Calculations on a surface Ta atom (bonded to 5 N, and to S of the adsorbate; 0.7 Å below the adsorbate-free surface's top heavy atom) beside intact adsorbed thiophene on bare cubic TaN(100), distorted (coverage 0.65 per nm²) with r²SCAN ΔSCF on r²SCAN+rVV10 geometries (remark: its lab check passed, but had no case like this; the thin slab distorts; the surface is metastable, as it has a lower form; the slab is probably too thin, so it may be 0.4 eV off; its calibration, in a metal, may not carry over) yield a Ta 4f7/2 binding energy (referenced to the Fermi level, calibrated to one measured line) of 23.90 eV.
With RPBE//rev-vdW-DF2, we obtain for the reaction CH3NH2* → CH2NH2* + H* on Si-terminated Mo5Si3(110) (remark: not checked against measurements) a reaction energy with each species adsorbed separately of 0.01 eV.
Calculations on vacancy-mediated Al diffusion in niobium disilicide (space group P6_222) (substitutional on the Si site, paired with V_Si) with optB86b-vdW on r²SCAN geometries (remark: not checked against measurements) yield an impurity–vacancy binding energy (positive if attractive) of -0.01 eV.
Calculations on the N_O–Al_Hf complex in ordered Hf0.5Zr0.5O2 (space group Pc) (polar orthorhombic phase, Hf and Zr in alternate (001) planes, charge -1, spin 1/2, on the O site with 2 Hf and 1 Zr at a mean 2.11 Å, about C1 symmetry, nucleus: O with 2 Zr at 2.04 to 2.14 Å and 1 Hf at 2.13 Å, 2.89 Å from the atom with the most spin) with DFT-HSE06 (remark: this charge is never the stable one) yield a smallest-magnitude principal value of the ¹⁷O hyperfine tensor of -4.44 MHz, an oxygen-17 hyperfine interaction tensor eigenvalue with the middle absolute value of -4.53 MHz, a ¹⁷O A-tensor eigenvalue of largest magnitude of -14.3 MHz and a core correction A1c to the ¹⁷O Fermi-contact hyperfine coupling of 2.45 MHz.
Calculations on a Ga vacancy near the interface of SiO2 on polar Al0.25Ga0.75N (5.8 Å into the Al0.25Ga0.75N from interface 1, the metal face, (0001), of Al0.25Ga0.75N against SiO2, site bonded to 4 N) with HISS (remark: one site in one model; the defect moves or rebonds away from this site; a broken-symmetry spin state; the same calculation in HSE06 missed its lab check) yield a spacing of the (q/q−1) and (q+1/q) charge transition levels, U_eff = ε(q/q−1) − ε(q+1/q), at q = +1 of 0.94 eV.
With r²SCAN molecular dynamics, we obtain for the recoil ejection of Cl from the surface of non-crystalline Si3N4 with NH2 and NH, rearranged, then with added HCl at an areal density of 0.9 nm⁻² (PKA: Cl with 1 Cl–Si bond to the surface, depth from topmost atom: 0.42 Å, E_PKA = 6.127 eV, direction: outward normal, cell: 1.16 nm², temperature: 0 K, one trajectory) (remark: the fragment may still share charge with the slab where its flight was stopped; a learned potential made the glass) a magnetisation integrated within the Cl's atomic spheres at t = 10.3 fs of 0.00 μB, a magnetisation integrated within the Cl's atomic spheres at t = 19.3 fs of 0.00 μB, a magnetisation integrated within the Cl's atomic spheres at t = 31.3 fs of 0.00 μB, a magnetisation integrated within the Cl's atomic spheres at t = 44.8 fs of 0.00 μB and a magnetisation integrated within the Cl's atomic spheres at t = 59.8 fs of 0.25 μB.
Calculations on B trapped at a vacancy of Ru in Ru2Al3 (space group I4/mmm) (B next to 4 Ru and 1 Al, one Al atom moved from its own site to a site of Ru, including the vacancy's formation, B taken from B2H6 with release of H2, removed Ru referred to the pure element) with r²SCAN+rVV10 on rescaled r²SCAN geometries (remark: not checked against measurements) yield a dissolution energy neglecting zero-point vibrations of 2.40 eV and a solution energy including r2SCAN zero-point energy of 2.05 eV.
With PBEsol ΔSCF on r²SCAN+rVV10 geometries, we obtain for a C atom (in C5H16NSi2; bonded to 3 H and Si; one of 5 alike) of reacted SiMe3(NHSiMe3) (split into C5H16NSi2 (on Ru) and CH3 (on Ru)) on bare RuAl (110) substrate (adsorbed at an areal density of 1.00/nm²) (remark: not checked against measurements; other products may be lower) a core-level C 1s binding-energy shift (relative to C bonded to 3 H and Si in gaseous SiMe3(NHSiMe3), after adding the adsorbate-free surface's work function) of -0.73 eV.
Calculations on an ordered monolayer of the carboxylic acid C12H22O2 (R-COOH → RCOO* + ½ H2, R = undec-10-enyl) on uncoated NiAl(110) substrate (molecules packed at 3.46 per nm², 2 to a cell) with BEEF-vdW on rev-vdW-DF2 geometries (remark: this kind of calculation missed its lab check; such changes were mostly too negative) yield a work function change upon coating of -1.30 eV.
Calculations on a free-standing (110) film of 6 cation layers cut from rutile (P42/mnm) TiO2 (2×1 cell, bare, doped with 1 Ba for Ti and 1 O vacancy per 38 Å² cell, dopants in the middle layers) with r²SCAN+rVV10 (remark: not checked against measurements) yield a solution energy (taking up rock-salt BaO and giving off rutile TiO2) of 1.017 eV per Ba and an absolute change in vacuum-level offset upon doping of 0.66 eV.
Calculations on the etch step (*O)2SiF2 + HF(g) + NH3(g) → (*O)SiF3 + *OH + NH3(g) (HF breaking the Si-O back bond, with NH3 as the proton's relay; once the site has reacted with 1 HF) on amorphous SiO2 with a free OH density of 1.4 nm⁻² (Si center, neighbors before reaction F (1.58 Å), F (1.58 Å), O (1.59 Å) and O (1.61 Å), scission of the 1.59 Å bond, 1.45 nm² cell) with rev-vdW-DF2//r²SCAN+rVV10 (remark: not checked against measurements; one patch of a glass that a learned potential made; one site of one small amorphous model; the surface is metastable, as it has a lower form) yield a combined adsorption energy E_ads of both molecules in the pre-reaction complex (negative if favourable) of -1.28 eV.
Calculations on the Te_Si–Ge_Si complex in elemental silicon (total magnetization (μB): 1 for q = +1, 0 for q = 0) with DD-r²SCAN (remark: depends on the cell's size; such values missed their lab check) yield a vertical optical emission energy, conduction band to defect, charge +1 before capture of 0.15 eV, a vertical defect-to-conduction-band transition energy, initial charge 0 of 0.18 eV, a vertical photoluminescence energy for hole capture at charge 0 of 0.96 eV and a vertical photoionization energy for hole emission from charge state +1 of 0.99 eV.
Calculations on the O_C–Al_Si complex in 4H-carborundum (space group P6_3mc) (4H polytype, charge 0, spin 1/2, on the hexagonal site of C and the quasi-cubic site of Si, about C1 symmetry, nucleus: Al with 1 O at 1.94 Å and 3 C at 1.95 to 1.97 Å, part of the defect, 3.31 Å from the atom with the most spin) with DD-PBE0 on HSE06 geometries (remark: the isotropic part lacks core polarization) yield an isotropic component of the aluminum-27 hyperfine interaction of 1.93 MHz and a ²⁷Al dipolar hyperfine coupling b (A∥ = a_iso + 2b) of 1.81 MHz.
With harmonic transition-state theory on RPBE//rev-vdW-DF2, we obtain for the NiSi(010) surface step CH3CH2CH2N(CH3)CH3(ad) → CH3CHCH2N(CH3)CH3(ad) + H(ad) (Ni/Si-terminated, cell edges b < a < c) a log10 k_fwd (s⁻¹) at 200 °C of 1.2, a log10 k_fwd (s⁻¹) at 300 °C of 3.1, a log10 k_fwd (s⁻¹) at 400 °C of 4.4, a log10 kb (s⁻¹ per site, unit coverages) at 300 °C of 0.0 and a base-10 logarithm of the reactive sticking coefficient at 300 °C of -16.2.
With DFT-r2SCAN, we obtain for Al on Ga's site near the interface of amorphous SiO2 on β-Ga2O3(-201) (at a depth of 2.5 Å inside the β-Ga2O3, measured from interface 1) (remark: one site in one model; shallow levels aren't counted; includes a wider rearrangement of the stack) a favoured charge state q at EF = E_VBM of β-Ga2O3 of 2 e and a stable charge state at EF = CBM of β-Ga2O3 of 0.00 e.
With DFT-PBEsol, we obtain for yttrium-doped Hf0.75Zr0.25O2, antipolar orthorhombic phase (Pbca), 12.5% of cation sites doped, 3.12% of oxygen sites vacant as compensation (relaxed lattice parameters and positions (zero stress), one Hf21Zr7Y4O62 SQS, no configurational averaging) (remark: not checked against measurements) a calculated band gap (counting any defect levels) of 3.83 eV.
With DFT-r2SCAN, we obtain for Pt at the (11-22)[1-100] symmetric tilt grain boundary in hcp Ru (one solute atom per 0.95 nm²) (remark: this method missed its lab check) an E_seg at the most favorable segregation site, relative to a substitutional site in bulk Ru (negative if bound) of -0.19 eV.
With PBEsol (partly with r²SCAN force constants) + T-matrix and Boltzmann transport, we obtain for the point defect B_Hf in baddeleyite-type hafnium(IV) oxide (orientationally averaged, 1×10²⁰ cm⁻³ defects in the +3 charge state, B displaced on relaxation into an interstitial–vacancy-like pair, without phonon–carrier scattering) (remark: the same calculation in r2SCAN missed its lab check on dopants that give free carriers; the host's anharmonic force constants fit less well than usual) a lattice thermal conductivity κL at room temperature in the mass-only approximation for defect scattering of 12.2 W/(m·K).
With DFT-PBEsol, we obtain for the band of the antisymmetric Hf-O stretch of OH bonded to Hf (mixed with the bend of OH bonded to Hf; the higher in wavenumber of 2 such; one mode per cell) at the reacting site before the step O-H* + O-Hf(OH)3* → (O)2Hf(OH)2* + H2O (earlier: HfCl4 binds at O-H and loses Cl as HCl, then H2O replaces the grafted group's Cl with OH, releasing HCl (three times)) on (0001)-oriented α-Al2O3 with a hydroxylated surface (15.3 bridging OH sites/nm²) (slab model with a cell area of 1.4 nm²) (remark: not checked against measurements) an IIR per cell (E ⊥ surface) of 24 km/mol.
With TASK on r²SCAN geometries, we obtain for GaN (P63mc) with Zr on 1.39% of the Ga sites (6.1×10²⁰ cm⁻³) (periodic array of neutral dopants, at the undoped r2SCAN lattice, no spin-orbit coupling) (remark: not checked against measurements) an electron–dopant scattering potential (rms matrix element × cell volume) for states 0.40 Å⁻¹ apart and 0.65 eV from the band edge of 44 eV Å³.
With HSE06 on r²SCAN geometries, we obtain for an O atom (bonded to 3 Ga; 3.22 Å from the defect) at an O vacancy (charge 0; the missing O was bonded to 3 Ga; nearest metals Ga at 1.2 Å, Ga at 1.7 Å, Ga at 2.6 Å, Ga at 3.1 Å and Ga at 3.1 Å) in amorphous Ga-Zn oxide (Ga:Zn = 5:1) (remark: such values missed their lab check; a learned potential made the glass; includes a lasting rearrangement of the glass) a nuclear quadrupole coupling constant C_Q of ¹⁷O of 5.77 MHz.
Calculations on Tc on Ti's site in rutile TiO2 (space group P42/mnm) (charge -2, spin 3/2, about Cs symmetry, nucleus: Ti with 6 O at 2.00 to 2.03 Å, 3.58 Å from the atom with the most spin) with DFT-HSE06 (remark: hardly checked against measurements for such a metal; this charge is never the stable one; much of the isotropic part may be the PAW potential's error; the orbital term is left out, and may be large) yield a ⁴⁷Ti hyperfine matrix eigenvalue with the smallest absolute value of 2.86 MHz, a ⁴⁷Ti hyperfine matrix eigenvalue with the second-largest absolute value of 6.82 MHz, a largest-magnitude principal value of the ⁴⁷Ti hyperfine tensor of 18.2 MHz and a core-polarization contribution to the ⁴⁷Ti isotropic hyperfine coupling of 16.1 MHz.
With DFT-r2SCAN, we obtain for Zn2SnO4 (P4122) doped with Hf on 3.12% of the Zn sites (7.7×10²⁰ cm⁻³) (neutral dopants in a periodic supercell, site with 6 O neighbours, lattice fixed at the undoped host's r2SCAN values) (remark: the same calculation in HSE06 missed its lab check) a [m_opt(SOC) − m_opt(no SOC)]/m_opt(no SOC) for the rigid-band pristine host with the same number of electrons of 0.0 %.
With PBEsol on HSE06 geometries, we obtain for the point defect Ga_Mg in magnesium monoxide (charge 0, spin 1/2, about Oh symmetry, nucleus: Ga with 6 O at 2.16 to 2.19 Å, part of the defect and with the most spin) (remark: this charge is never the stable one; the isotropic part lacks core polarization) an A_iso(⁶⁹Ga) of 6500 MHz and a Ga-69 dipolar hyperfine constant A_dip (A∥ = A_iso + 2A_dip) of 0.00 MHz.
With r²SCAN+rVV10, we obtain for the etch step (*Ge)2(*GeH)Ge(SH) + HCl(g) → (*Ge)2(*GeH)GeCl + H2S(g) (HCl replacing SH) on Ge(100)-(2×1) surface with one SH and one H per dimer (all SH on the same side of the dimer row) (at the Ge initially bonded to S at 2.27 Å and to Ge at 2.45, 2.46 and 2.51 Å, breaking its 2.27 Å bond, 1.28 nm² cell) (remark: so low a frequency is only rough) a TS imaginary frequency (lower bound) of 41 cm-1.
Calculations on Al on Zr's site next to Al on Zr's site in monoclinic ZrO2 (space group P21/c) (charge -1, spin 1/2, about C1 symmetry, nucleus: Zr with 7 O at 2.09 to 2.25 Å, 3.42 Å from the atom with the most spin) with r²SCAN on HSE06 geometries (remark: this charge is never the stable one; the isotropic part is numerically unsure by about 3 MHz; the isotropic part lacks core polarization; in a test radical the isotropic part was over 25% off the all-electron value) yield an isotropic hyperfine parameter a for zirconium-91 of 2.94 MHz.
Calculations on the Ru-Ru pair (Ru on Mo's site) in Mo (space group Im-3m) (108-site supercell, 4.44 Å apart, on lattice sites 4.46 Å apart, sharing 2 host neighbours) with PBEsol on rescaled r²SCAN geometries (remark: the same calculation in r2SCAN missed its lab check on indium's pairs in Cu and Ag) yield an Eb (positive if bound) of -0.036 eV.
Calculations on a free-standing 1.14 nm thick (001) film of TaP (space group I41md) (8 atomic layers, unlike faces with the top one Ta-terminated, with 9 Cl atoms/nm² adsorbed in an ordered layer on the top face) with DFT-r2SCAN yield a vertical distance of chlorine above the slab's uppermost atom of 1.88 angstrom and a smallest Cl adatom–Ta nearest-neighbour separation of 2.51 angstrom.
Calculations on the 4H polytype of SiC (P6₃mc) with selenium substituted for 6.25% of its silicon atoms (3.0×10²¹ dopants per cm³) (periodically repeated neutral dopants, k site coordinated by 4 C, r2SCAN lattice constants of the pristine host, site symmetry m, no SOC) with TASK on r²SCAN geometries (remark: not checked against measurements; another form is close in energy, and other methods may prefer it; the conduction band edge is ill-defined) yield an energy shift on doping of the lowest component of the split conduction band minimum of -0.343 eV, a spectral weight carried by the lowest level arising from the conduction-band-edge splitting of 42 %, a doping-induced energy shift of the second level from the bottom of the split CB edge manifold of 0.011 eV, a spectral weight of the second-lowest sublevel of the split CBM of 26 %, a doping-induced shift of the third-lowest sublevel of the split conduction band edge of 0.218 eV and a spectral weight of the third-lowest level into which the conduction band edge splits of 13 %.
With r²SCAN + transition-state theory, we obtain for an O vacancy in amorphous InGaZnO4 (cooled at 270 K/ps) (168-atom sample no. 8) (remark: a learned potential made the glass; not checked against measurements; corrected for the glass's own relaxation) a log10 D (cm²/s) at 100 °C, EF at the CBM, with trapping in charge state 0 of -16.7, a log10 D (cm²/s) at 200 °C, EF at the CBM, with trapping in charge state 0 of -13.4, a log10 D (cm²/s) at 300 °C, EF at the CBM, with trapping in charge state 0 of -11.4 and a log10 D (cm²/s) at 400 °C, EF at the CBM, with trapping in charge state 0 of -10.0.
Calculations on F migration by the interstitial mechanism in CoSi2 (space group Fm-3m) with r²SCAN+rVV10 + harmonic transition-state theory on rescaled r²SCAN geometries and vibrations (remark: not checked against measurements; reaching this path from the most stable site may cost more) yield a log₁₀[D(100 °C)/(m² s⁻¹)] of -29.7, a log₁₀[D(400 °C)/(m² s⁻¹)] of -19.8, a log₁₀[D(800 °C)/(m² s⁻¹)] of -15.2, a diffusion Ea (local Arrhenius slope, 400 °C) of 1.64 eV and a log10 of the diffusion pre-exponential factor D0 (m²/s) at 400 °C of -7.5.
With G0W0@ωB97X-D3(BJ)//ωB97X-D3(BJ), we obtain for gaseous MoCl2(NMe2) (name: dichloro(dimethylamido)molybdenum) (remark: not checked against measurements) an ionization energy of occupied level 13, counted from the highest, degenerate levels grouped of 13.2 eV, an ionization energy of occupied level 14, counted from the highest, degenerate levels grouped of 14.2 eV, an ionization energy of occupied level 15, counted from the highest, degenerate levels grouped of 14.9 eV, an ionization energy of occupied level 16, counted from the highest, degenerate levels grouped of 16.2 eV, an ionization energy of occupied level 17, counted from the highest, degenerate levels grouped of 16.5 eV and an ionization energy of occupied level 18, counted from the highest, degenerate levels grouped of 16.8 eV.